Compound  Space group  Functional  Remark  Result
AgAuSc  I4mm, tetragonal  rev-vdW-DF2  -  mean density of states in a window of roughly ±0.2 eV centred on EF 0.373 states/eV per atom; mean magnitude of the group velocity on the Fermi surface 5.407 10⁵ m/s
Ga₃BN₂P₂  P3m1, trigonal  MACE-MPA-0 (machine-learned potential)  -  second-order elastic constant C44 34.86 GPa; ν_VRH 0.288; Vickers hardness (empirical model) 5.951 GPa; speed of sound (longitudinal, polycrystalline) 5.343 km s⁻¹; vt (polycrystal) 2.916 km s⁻¹; Debye temperature (elastic) 402.9 K
NaIH6  R-3m  PET-MAD-S 1.6+D3(BJ) (machine-learned potential)  doubtful: it relaxed to a cell whose proportions differ from the given one's by over 8%  min. optical phonon freq. at Γ (imag. as negative) -339.4 cm⁻¹
Si₄GeC₃  P-43m, cubic  PET-OMAD-S (machine-learned potential)  -  mixing enthalpy with respect to F-43m SiC and F-43m SiGe 368.0 meV/atom